Computed values

compound	theory	remark	reaction energy (each species adsorbed separately) [eV]
Mo(321) surface reaction step MoO2I2(s) + BH2(s) → MoO2I(s) + BH2I(s), with (s) denoting an adsorbed surface species	r²SCAN+rVV10//rev-vdW-DF2	this method puts whole depositions too far uphill	1.32
*CH2CHCHCH → *CH2CHCCH + *H over Ru(10-15)	rev-vdW-DF2	not checked against measurements	-0.44